According to r²SCAN+rVV10, Br2CdITl (space group P21/m) has a computed least direct gap of 2.95 eV and a computed band gap with spin-orbit coupling of 2.63 eV.
At the hybrid DFT (HSE06) level, RbRhS2 (space group R-3m) shows a computed least direct gap of 2.38 eV and a computed band gap with spin-orbit coupling of 2.18 eV.
At the hybrid DFT (HSE06) level, Br4CsTlZn (space group P21/m) shows a computed least direct gap of 4.52 eV, a computed band gap with spin-orbit coupling of 4.09 eV and a computed least direct gap with spin-orbit coupling of 4.16 eV.
At the hybrid DFT (HSE06) level, Ba2BeS5Zr (space group Cmc21) shows a computed least direct gap of 1.91 eV and a computed band gap with spin-orbit coupling of 1.76 eV.
According to hybrid DFT (HSE06), K4Se4Th (space group C2/m) has a computed least direct gap of 2.71 eV, a computed band gap with spin-orbit coupling of 2.66 eV and a computed least direct gap with spin-orbit coupling of 2.66 eV.
At the hybrid DFT (HSE06) level, K2Hg(BrO3)2(NO3)2 (space group Pnnm) shows a computed least direct gap of 4.21 eV, a computed band gap with spin-orbit coupling of 4.18 eV and a computed least direct gap with spin-orbit coupling of 4.18 eV.
According to r²SCAN+rVV10, BiCl6Cs2Rb (space group P21/c) has a computed least direct gap of 4.51 eV and a computed band gap with spin-orbit coupling of 3.36 eV.
At the hybrid DFT (HSE06) level, double perovskite BiLuO6Sr2 shows a computed least direct gap of 3.89 eV, a computed band gap with spin-orbit coupling of 3.59 eV and a computed least direct gap with spin-orbit coupling of 3.89 eV.
According to hybrid DFT (HSE06), AuC2N7Sr6 (space group P21212) has a computed least direct gap of 1.90 eV, a computed band gap with spin-orbit coupling of 1.82 eV and a computed least direct gap with spin-orbit coupling of 1.84 eV.
At the DFT (r2SCAN) level, MgPt2Sb2Ti (space group I-42d) shows a computed least direct gap of 0.81 eV and a computed band gap with spin-orbit coupling of 0.70 eV.
According to r²SCAN+rVV10, Cl6GeRb2Sr (space group P21/c) has a computed least direct gap of 4.19 eV.
At the hybrid DFT (HSE06) level, As2BaPa (space group R-3m) shows a computed least direct gap of 0.47 eV.